{"compound": "clean Mo(110) surface", "system": "C atom (in C12H11Mo; bonded to H, 2 C and Mo, and to Mo of the surface; C-C 1.43 to 1.47 Å, C-Mo 2.47 Å, C-surface Mo 2.70 Å) of reacted Mo(C6H6)2 (split into C12H11Mo (on Mo) and H (on Mo)), coverage 0.89 per nm²", "method": "r2SCAN+rVV10", "remark": "other products may be lower", "C–H bond length [Å]": 1.09, "height above the topmost non-hydrogen atom of the adsorbate-free surface [Å]": 2.7}
{"compound": "Ir(111), with a quarter layer of O in fcc hollows (2×2)", "system": "C atom (in C10H10Co2O4; bonded to H, C and Co, and to Ir of the surface) of reacted dicobalt hexacarbonyl tert-butylacetylene (split into C10H10Co2O4 (on Ir), CO (on Ir and O) and CO2 (with O from the slab, with no bond to the surface)), coverage 0.98 per nm²", "method": "r2SCAN+rVV10", "remark": "other products may be lower", "C–H bond length [Å]": 1.09, "carbon–carbon bond length [Å]": 1.39, "C–Co bond length [Å]": 2.05, "interatomic distance of the C-Ir bond (adsorbate to substrate) [Å]": 2.00, "height above the topmost non-hydrogen atom of the adsorbate-free surface [Å]": 0.9}